Simulation summary

(NO2)RuF6 [Cmmm] | r2SCAN+rVV10 | 2p orbital population per F atom (occupied states): 5.5 | centre of gravity of the occupied F 2p states with respect to the top of the valence band: -2.86 eV
Sr7Ge3 [P63mc] | r2SCAN | 4s orbital population per Ge atom (occupied states): 1.8 | centre of gravity of the occupied Ge 4s states with respect to the top of the valence band: -7.26 eV | 4p orbital population per Ge atom (occupied states): 4.4 | centre of gravity of the occupied Ge 4p states with respect to the top of the valence band: -0.91 eV
Ti2PtZn2 [I4/mmm] | r2SCAN | 3d orbital population per Ti atom (occupied states): 3.0 | occupied Ti 3d band centre relative to EF: -1.81 eV | 5d orbital population per Pt atom (occupied states): 8.9 | occupied Pt 5d band centre relative to EF: -4.17 eV | 3d orbital population per Zn atom (occupied states): 10 | occupied Zn 3d band centre relative to EF: -7.55 eV
RbLiThCl6 [P-31c] | r2SCAN+rVV10 | 4p orbital population per Rb atom (occupied states): 6.0 | centre of gravity of the occupied Rb 4p states with respect to the top of the valence band: -7.91 eV | 6d orbital population per Th atom (occupied states): 2.0 | 5f orbital population per Th atom (occupied states): 0.6 | centre of gravity of the occupied Th 5f states with respect to the top of the valence band: -0.53 eV | 3p orbital population per Cl atom (occupied states): 5.5